Simulation summary

clean NiSi(010) surface (indexed in Pnma with b as the shortest axis), surface Si atom (bonded to 4 Ni and Si, and to Co of the adsorbate; 0.1 Å above the adsorbate-free surface's top heavy atom; one of 2 alike) beside intact adsorbed CoCp2, coverage 0.89 per nm² by r²SCAN on r²SCAN+rVV10 geometries (remark: the thin slab distorts; the surface is metastable, as it has a lower form; partly dissociated, with a bond stretched by over 18%; a bond of the surface opens) => Bader charge of Si (ground state) 0.40 e, Bader charge of Si (with the core hole, counting its charge) -0.41 e